First-principles data

formula & case & functional & remark & energy of the bulk counterpart above bulk rutile (P42/mnm) [meV per cation] \\
\hline
free-standing α-PbO$_{2}$-type (Pbcn) SnO$_{2}$(001) slab with 2 cation layers & indexed on a 4.7 × 5.7 × 5.2 Å cell, bare & r2SCAN on r2SCAN+rVV10 geometries & not checked against measurements & 50.4 \\